amorphous Al$_{2}$O$_{3}$ with 7.2 OH/nm², reaction [C8H11O2Si]* + Mo(CO)6 → [C8H11O2Si]Mo(CO)5* + CO at a full inhibitor layer of trimethoxy(phenyl)silane (bound by SiPh(OMe)3 + H* → SiC8H11O2* + CH4O; 1.8 per nm²), A = 1.11 nm² per cell by rev-vdW-DF2//r2SCAN+rVV10 (remark: not checked against measurements; one patch of a glass that a learned potential made; the slab has a lower form) => ΔE‡ relative to the separated reactants 0.89 eV, activation barrier from the adsorbed state 1.34 eV, ΔE$_{r}$ for forming the adsorbed products from the non-interacting reactants 0.43 eV, reaction energy from the separated reactants to the separated products 0.53 eV
pristine W(110), reaction MoF6 → MoF5* + F* at a full inhibitor layer of butylphosphonic acid (bound by BuPO3H2 → PC4H10O3* + ½ H2; 5.4 per nm²), A = 1.48 nm² per cell by optB88-vdW//r2SCAN+rVV10 (remark: not checked against measurements; from a constrained structure, not a true saddle; the inhibitors move aside, over an unknown barrier; the top may be a constrained point on the way into the layer) => ΔE‡ relative to the separated reactants 0.03 eV, shift of the transition-state energy by the inhibitor, inhibited less uninhibited surface, each at its best site 2.74 eV
amorphous HfO$_{2}$ with 6.7 OH/nm², reaction HfCl4 → HfCl3* + Cl* at a full inhibitor layer of dichlorodimethylsilane (bound by SiMe2Cl2 + H* → SiC2H6Cl* + HCl; 3.3 per nm²), A = 1.19 nm² per cell by optB88-vdW//r2SCAN+rVV10 (remark: not checked against measurements; an unconfirmed saddle; one patch of a glass that a learned potential made) => ΔE‡ relative to the separated reactants 1.36 eV, activation barrier from the adsorbed state 2.18 eV, shift of the transition-state energy by the inhibitor, inhibited less uninhibited surface, each at its best site 3.36 eV
pristine Mo(110), reaction InCp → C5H4In* + H* (by C-H scission; InCp = (cyclopentadienyl)indium) at a full inhibitor layer of butanethiol (bound by BuSH → C4H9S* + ½ H2; 5.9 per nm²), less one molecule per cell,, A = 1.54 nm² per cell by rev-vdW-DF2//r2SCAN+rVV10 (remark: not checked against measurements; from a constrained structure, not a true saddle; the top may be a constrained point on the way into the layer) => ΔE‡ relative to the separated reactants 0.36 eV, shift of the transition-state energy by the inhibitor, inhibited less uninhibited surface, each at its best site 2.35 eV
clean TiN (100) facet, reaction [C6H5O]* + MoCl5 → Cl* + [C6H5O]MoCl4 at a full inhibitor layer of phenol (bound by phenol → C6H5O* + ½ H2; 5.6 per nm²), less one molecule per cell,, A = 1.78 nm² per cell by optB88-vdW//r2SCAN+rVV10 (remark: not checked against measurements; from a constrained structure, not a true saddle; the top may be a constrained point on the way into the layer) => ΔE‡ relative to the separated reactants 0.20 eV
pristine Pt(111), reaction Hf(NMe2)4 → C8H23HfN4* + H* (by C-H scission; Hf(NMe2)4 = tetrakis(dimethylamido)hafnium) at a full inhibitor layer of butanal (bound by butanal → C4H7O* + ½ H2; 5.4 per nm²), less one molecule per cell,, A = 1.67 nm² per cell by optB88-vdW//r2SCAN+rVV10 (remark: not checked against measurements; the reference layer relaxed to a lower form) => ΔE‡ relative to the separated reactants 0.08 eV, activation barrier from the adsorbed state 1.01 eV, shift of the transition-state energy by the inhibitor, inhibited less uninhibited surface, each at its best site 3.00 eV
a-Si$_{2}$N$_{2}$O with NH$_{2}$, OH and NH surface densities of 1.7, 3.4 and 3.4 nm⁻², reaction O-[C3H9Si]* + Hf(NMe2)4 → O-Hf(NMe2)3* + [C3H9Si]NMe2 (Hf(NMe2)4 = tetrakis(dimethylamido)hafnium) at a full inhibitor layer of (dimethylamino)trimethylsilane (bound by SiMe3(NMe2) + H* → SiC3H9* + C2H7N; 2.5 per nm²), A = 1.18 nm² per cell by rev-vdW-DF2//r2SCAN+rVV10 (remark: not checked against measurements; an unconfirmed saddle; its edge-sharing tetrahedra may be unusually reactive; one patch of a glass that a learned potential made; the slab has a lower form) => ΔE‡ relative to the separated reactants 2.04 eV, activation barrier from the adsorbed state 2.59 eV
methylated amorphous SiO2 (a model of SiOCH), with 2.8 Si-CH3 and 1.4 OH per nm², reaction Co(CO)3(NO) → Co(CO)2(NO)* + CO at a full inhibitor layer of (dimethylamino)trimethylsilane (bound by SiMe3(NMe2) + H* → SiC3H9* + C2H7N; 0.7 per nm²), 1.45 nm² cell by r2SCAN+rVV10 (remark: not checked against measurements; from a constrained structure, not a true saddle; one patch of a glass that a learned potential made; the slab may have a lower form) => ΔE‡ relative to the separated reactants 1.05 eV, activation barrier from the adsorbed state 1.60 eV, shift of the transition-state energy by the inhibitor, inhibited less uninhibited surface, each at its best site 0.03 eV